Simulation summary

Calculations on Bi₈GeO₄₈Sr₁₆Y₇ in P1 with r2SCANh yield an E_form of -2.6 eV/atom.

With r2SCAN meta-GGA, we obtain for GeOSc(1 0 1) surface in P4/nmm a surface energy σ of 0.9 J m-2.

Calculations on beta-NaFeO2-type lithium thiogallate(0 1 0) surface with r2SCAN meta-GGA yield an ionisation energy of 6.6 eV.

With r2SCAN meta-GGA, we obtain for N₁₂Ta₁₁V(101̄0) surface in R32 a work function of 4.7 eV.